r²SCAN+rVV10 predicts that InMe3 adsorbed on bare β-Si3N4(0001) (intact molecule, surface coverage 0.67 nm^-2) (remark: partly dissociated, with a bond stretched by over 18%; the surface is metastable, as it has a lower form; at best metastable, as a reacted form is lower in r2SCAN+rVV10) has an adsorption-induced deformation energy of the surface of 1.02 eV, an E(adsorbate in adsorbed geometry) − E(relaxed free adsorbate) of 3.09 eV, an interaction energy between the distorted adsorbate and distorted surface of -7.38 eV and an adsorption energy contribution from nonlocal vdW correlation of -0.45 eV.
r²SCAN + Landauer transport gives S at the Σ5 [001] symmetric tilt grain boundary with (210) boundary plane in fcc Ir (solute in place of Ir, solute density per area 3.03 nm⁻²) (remark: this method missed its lab check on pure metals' clean boundaries; the solute changed the boundary's structure; may not be converged) an added area-specific resistance vs. the undoped boundary of 0.348 fΩ m², an AR of 0.803 fΩ m², a R̄ of 62.2 % and a Landauer conductance per unit area of 0.7743 ×10¹⁵ S/m².
r²SCAN ΔSCF gives a Ga atom (neighbours O at 1.87, 1.87 and 1.90 Å; H at 1.58 Å; nearest metal Ga at 2.81 Å; 1.58 Å from the defect) at an O vacancy holding one H (charge -1; as H on metal; the missing O was bonded to 1 Ga and 2 Zn; nearest metals Ga at 1.8 Å, Zn at 2.3 Å, Zn at 2.7 Å, In at 3.1 Å and Ga at 3.8 Å) in low-density amorphous InGaZnO4 (4.75 g/cm³) (remark: not checked against measurements; a learned potential made the glass; metals trap two of the electrons, and in HSE06 such forms are almost never as stable as charge +1; without the cell's charged background, about 0.2 eV higher per unit of positive charge) a core-electron binding energy shift ΔCEBE of Ga 2p from the Ga mean in the defect-free film of 0.61 eV.
r²SCAN on HSE06 geometries predicts that interstitial Y (Y_i) in diamond cubic Si (charge +1, spin 1, about C3v symmetry, nucleus: Si with 4 Si at 2.33 to 2.50 Å and 1 Y at 2.87 Å, 2.87 Å from the atom with the most spin, mean of 3 alike) (remark: the ground state is unsure) has a Voronoi atomic spin population ρ of 0.115 electrons.
rev-vdW-DF2 gives the band of the antisymmetric Si-C stretch of CH3 bonded to Si (mixed with the rock of CH3 bonded to Si; motion of the slab's own bonds; the lower in wavenumber of 2 such; one mode per cell) at the reacting site after the step N-H* + SiMe3(NMe2) → N-SiMe3* + HNMe2 on α-cristobalite SiO2(101) with 4.9 NH2 per nm² (1.6 nm² cell) (remark: such values missed their lab check in r2SCAN+rVV10; one of several forms of this termination; the product may have lower forms; less sure, as it couples to atoms that were held) a harmonic frequency ω of 666 cm-1.
rev-vdW-DF2 predicts that CF2 on Mo(110) (remark: some starts fell apart, so it may be short-lived) has a d(F_ads–Mo_surf), shortest of 2.41 angstrom, a d(C_ads–Mo_surf), shortest of 2.07 angstrom and a F-C bond length of the adsorbed species of 1.42 angstrom.
ωB97X-D3(BJ) predicts that gaseous IrMeF⁻ (singlet, rearranged, anion of: fluoro(methyl)iridium) (remark: a ground state's spin is unsure) has an internuclear separation R(Ir–C) of 1.825 angstrom and an internuclear separation R(Ir–F) of 2.024 angstrom.
detailed balance with unit sticking on rev-vdW-DF2 predicts that AlCl2F/Al3Ti(110) (Al-terminated) (remark: this method missed its lab check on binding energies) has a desorption rate constant at 200 °C, log10(k/s⁻¹) of -5.0, a desorption rate constant at 300 °C, log10(k/s⁻¹) of -1.2 and a desorption rate constant at 400 °C, log10(k/s⁻¹) of 1.5.
GGA-PBEsol gives wurtzite-type AlN with zinc substituted on 16.7% and silicon on 16.7% of the cation sites ((0001) film, +1% biaxial strain, one Al32Zn8Si8N48 SQS) (remark: the same calculation in r2SCAN+rVV10 missed its lab check) an ε_∞ perpendicular to c of 4.89 and an ε_zz^∞ (z ∥ c) of 5.09.
r2SCAN meta-GGA predicts that F on O's site in amorphous In-Ga oxide (In:Ga = 1:5) (at an O site originally bonded to Ga at 1.87 Å, Ga at 1.89 Å, In at 2.13 Å) (remark: a learned potential made the glass; not checked against measurements; one site in one model) has a (+1/−1) thermodynamic transition level below the conduction band edge of -0.69 eV.
ωB97X-D3(BJ) predicts that gaseous BH3(py)⁺ (doublet, cation of: trihydrido(pyridine)boron) has a max Hirshfeld ρ_spin (one lone H on the central B) of 0.23 and a Hirshfeld spin population on the pyridine ligand of 0.12.
optB88-vdW//r²SCAN+rVV10 predicts that the reaction [C4H10N]* + HfCp(NMe2)3 → NMe2* + [C4H10N]Hf(C5H5)(NMe2)2 (HfCp(NMe2)3 = (cyclopentadienyl)tris(dimethylamido)hafnium) at a full inhibitor layer of butylamine (bound by BuNH2 + OH* → C4H10N* + H2O; 4.2 per nm²), less one molecule per cell, on a-HfO2 (6.7 OH/nm²) (in-plane cell area 1.19 nm²) (remark: not checked against measurements; from a constrained structure, not a true saddle; one patch of a glass that a learned potential made; the constraint may raise the top) has a transition-state energy relative to the separated reactants of 0.24 eV and an activation barrier from the adsorbed state of 1.32 eV.